Simulation summary

When (ethylcyclopentadienyl)(pyrrolyl)ruthenium adsorbed on a full inhibitor layer of (dimethylamino)trimethylsilane (bound by SiMe3(NMe2) + H* → SiC3H9* + C2H7N; 0.7 per nm²) on model SiOCH: methylated a-SiO$_{2}$, 2.8 Si-CH$_{3}$ nm⁻², 1.4 OH nm⁻² (1.45 nm² of surface per supercell) is calculated with ωB97M-V//r²SCAN+rVV10 (remark: not checked against measurements; one patch of a glass that a learned potential made; the slab may have a lower form), the molecular adsorption energy (negative if bound) is -0.78 eV.

We ran RPBE on cubic W in Im-3m (under hydrostatic tension) (remark: past the first instability in r2SCAN) and found that its hydrostatic stress σ$_{h}$ (tension positive) at 12% average linear strain is 47.4 GPa, its hydrostatic stress σ$_{h}$ (tension positive) at 14% average linear strain is 48.5 GPa, its hydrostatic stress σ$_{h}$ (tension positive) at 16% average linear strain is 48.6 GPa, its hydrostatic stress σ$_{h}$ (tension positive) at 18% average linear strain is 48.0 GPa and its hydrostatic stress σ$_{h}$ (tension positive) at 20% average linear strain is 46.8 GPa.

We ran PBEsol ΔSCF on r²SCAN+rVV10 geometries on a surface Ge atom (bonded to 3 Ge, and to S of the adsorbate; 0.6 Å below the adsorbate-free surface's top heavy atom) beside intact adsorbed EtSH on bare Ge(100) in the p(2×2) buckled-dimer reconstruction (adsorbed at a surface density of 0.78 × 10¹⁴ per cm²) (remark: its lab check passed, but had no case like this; a 3p hole stands in for the 3d one) and found that its binding energy E$_{b}$ of the germanium 3d5/2 level with respect to the vacuum level of the surface without adsorbates (calibrated to one measured line) is 34.10 eV and its Ge 3d5/2 relative binding energy (substrate line set to zero) is 0.28 eV.

We ran LAK ΔSCF on r²SCAN geometries on an N atom (bonded to 1 N at 1.37 Å and 3 Ti at 2.06 to 2.08 Å; bonded to the added N; in the electrode's outer plane) at interstitial N (0.7 Å outside the electrode's outer plane) in a stack of monoclinic ZrO2(010) between TiN(001) electrodes with 5.5 more O per nm² (remark: atoms' shifts narrowly missed their lab check; one small model of the interface; includes a wider rearrangement of the stack) and found that its N 1s core-level shift relative to the same atom in the defect-free structure is 1.09 eV.

When the gas-phase reaction HfCp2Cl2 + cyclo[OSiH2OSiH2] → Hf(OSiH2OSiH2Cl)Cp2Cl (second reactant: a molecular model of a siloxane ring of two Si; surface modeled: silica) is calculated with transition-state theory with Eckart tunneling on ωB97M-V//ωB97X-D3(BJ) (remark: not checked against measurements; overstated, as the saddle lies below the reactants), the log10 of the high-pressure-limit rate constant (cm³ molecule⁻¹ s⁻¹) at 100 °C is -12.8, the log10 of the high-pressure-limit rate constant (cm³ molecule⁻¹ s⁻¹) at 200 °C is -13.4, the log10 of the high-pressure-limit rate constant (cm³ molecule⁻¹ s⁻¹) at 300 °C is -13.8 and the log10 of the high-pressure-limit rate constant (cm³ molecule⁻¹ s⁻¹) at 400 °C is -14.0.

When thermally activated ALD of Ru on ruthenium (0001) with a Ru(CH$_{2}$CHCH$_{2}$)$_{2}$(η⁴-1,5-cod) half-cycle followed by the CH$_{3}$CH$_{2}$OH half-cycle (doses: 10 Pa for 2 s then 100 Pa for 10 s, with 5 s purges, cod: 1,5-cyclooctadiene) is calculated with a mean-field microkinetic model on rev-vdW-DF2 (worse than guessing on published processes) (remark: this model missed its lab check; the model has no sink for the precursor's carbon, so any that stays limits growth; no growth of Ru, with solid C favoured; that may be false, as this functional puts deposition too far uphill), the net GPC (Ru, 100 °C) is 0.00 atoms/nm², the net GPC (Ru, 200 °C) is 0.00 atoms/nm², the net GPC (Ru, 300 °C) is 0.00 atoms/nm² and the net GPC (Ru, 400 °C) is 0.00 atoms/nm².

When orthorhombic Ge3 Li1 Sr2 in Pnnm (at the r2SCAN equilibrium geometry, lattice constants ordered c < a < b) is calculated with LAK + Boltzmann transport with a constant mean free path (remark: the same calculation in r2SCAN missed its lab check; so anisotropic that a polycrystal's value can lie far from the mean; numerically unsure, as it hardly conducts in one direction), the apparent carrier concentration from the magnitude of the mean Hall coefficient at 295 K is 0.370 ×10²² cm⁻³.

When gas-phase AlHCl2 fragmenting into AlCl2 and atomic hydrogen is calculated with ωB97M-V//ωB97X-D3(BJ) (remark: not checked against measurements), the BDE(0 K) is 3.62 eV.

When an O atom (bonded to 2 In and 1 Ga; 1.58 Å from the defect) at interstitial H (charge -1; as a hydroxyl; nearest metals Ga at 2.4 Å, Zn at 2.6 Å, In at 2.8 Å, In at 2.9 Å and Ga at 3.2 Å) in a-InGaZnO (In:Ga:Zn = 1:4:1) is calculated with HSE06 on r²SCAN geometries (remark: such values missed their lab check; a learned potential made the glass; metals trap two of the electrons, and in HSE06 such forms are almost never as stable as charge +1), the oxygen-17 quadrupolar coupling C_Q is 2.55 MHz.

When HF$_{2}$⁻ attack on SiH$_{3}$-H in water leading to Si–H cleavage (3 extra explicit H2O, [etchant] = 1 M, associative pathway) is calculated with ωB97M-V/SMD//B3LYP-D4 (remark: this method missed its lab check), the electronic energy of the reactant complex relative to the isolated reactants is -10.1 kJ mol⁻¹, the E$_{elec}$ rel. to isolated reactants (TS1, Si-F formation, 2 × H transfer) is 27.3 kJ mol⁻¹, the electronic energy of the adduct intermediate relative to the separated reactants is 12.8 kJ mol⁻¹, the TS2 electronic energy referenced to the free reactants (Si-H bond-breaking and H-transfer step) is 28.1 kJ mol⁻¹ and the electronic energy of the post-reactive complex measured from the reactants at infinite separation is -94.6 kJ mol⁻¹.

We ran r²SCAN on r²SCAN+rVV10 geometries on an F atom (in C2F3O2; bonded to C; one of 3 alike) of reacted CF3COOH (split into C2F3O2 (on Ti) and H (on N)) on bare TiN(100) (coverage 0.86 per nm²) (remark: other products may be lower; the hole is probably overscreened in this small cell; a charge-transfer final state, so the main line may lie higher) and found that its QTAIM charge of F in the presence of the core hole, including the hole's charge is 0.02 e and its increase in the adsorbate's Bader electron population with the core hole (an overestimate of the charge transfer) is 0.67.

We ran DFT-HSE06 on Be on Ga's site in ZnInGaO4 in R3m and found that its shortest Be–O separation, defect charge +1 is 1.62 Å, its Be off-site displacement, q = +1 is 0.39 Å, its shortest Be–O separation, defect charge 0 is 1.61 Å, its Be off-site displacement, q = 0 is 0.41 Å, its shortest Be–O separation, defect charge -1 is 1.62 Å and its Be off-site displacement, q = -1 is 0.38 Å.

When a vacancy of Ga next to interstitial H in zinc-blende GaP in F-43m (in its lowest form at each charge) is calculated with DFT-r2SCAN (remark: not checked against measurements), the relaxation volume (charge state -1, electron reservoir at the VBM) is -5.5 Å^3, the Ω$_{rel}$ for q = -1 with E$_{F}$ at the conduction-band minimum is -2.4 Å^3, the minimum dE_f/dε over defect orientations for biaxial tensile strain in the (001) plane, q = -1, E$_{F}$ at the VBM is 6 meV/%, the (dE_f/dε_∥)_max over orientations, (001) biaxial strain, tension positive, q = -1, E$_{F}$ = E$_{VBM}$ is 49 meV/%, the minimum ∂E$_{form}$/∂ε over orientations, uniaxial tension along [110] with lateral relaxation, charge state -1, Fermi level at E$_{v}$ is -15 meV/% and the max ∂E$_{form}$/∂ε for [110] uniaxial stress, tension positive, maximum taken over orientations, charge state q = -1, ε$_{F}$ = VBM is 39 meV/%.

We ran DD-PBE0 on HSE06 geometries on a pair made of F on the O site and H at an interstitial site in baddeleyite (ZrO$_{2}$) (charge +1, spin 1/2, on the O site with 3 Zr at a mean 2.09 Å, about C1 symmetry, nucleus: Zr with 7 O at 2.08 to 2.25 Å, 3.25 Å from the atom with the most spin) (remark: hardly checked against measurements for such a metal; this charge is never the stable one; the orbital term is left out, and may be large; the isotropic part lacks core polarization) and found that its anisotropic component (A∥ − A$_{iso}$)/2 of the ⁹¹Zr hyperfine tensor is -5.09 MHz.

When SiHN(CH3)2 adsorbed on Ru/Si-terminated CsCl-type RuSi(110) is calculated with rev-vdW-DF2 (remark: this method missed its lab check), the formation energy relative to CH$_{4}$(g), NH$_{3}$(g), SiH$_{4}$(g) and H$_{2}$(g) is 0.06 eV.

We ran ωB97M-V//PBE0-D3(BJ) on the gas-phase reaction SiCl3(NHEt) → SiHCl3 + HN=CHMe (remark: not checked against measurements) and found that its enthalpy of activation at 298 K (one step) is 297.2 kJ mol⁻¹, its Gibbs free energy of activation at 298 K and 1 bar (one step) is 300 kJ mol⁻¹, its Gibbs free energy of activation at 500 K and 1 bar (one step) is 302 kJ mol⁻¹ and its Gibbs free energy of activation at 700 K and 1 bar (one step) is 305 kJ mol⁻¹.